First-principles data

We ran AM05 on perovskite RbMnF3 in Pm-3m (+1% biaxial strain in the (001) plane) and found that its volume is 15.4 Å³/atom.
When ordered Ge$_{0.125}$Si$_{0.875}$ in P-4m2 (-1% biaxial strain in the (001) plane) is calculated with revPBE, the volume is 20.8 Å³/atom.